DFT results

formula  space group  system  theory  calculated VBM–CBM gap [eV]
LaRhNiGa2  I-4m2  -  LDA (VWN)  0.0
GeNb2GaSb2  P-4m2, No. 115  -  HSE06  0.0
RaPdBr6  R-3m  on the lattice of RaPdCl6  HSE06  0.6
AgZnPO4  I-4, No. 82  +1.6% equibiaxial strain in (001)  HSE06  3.8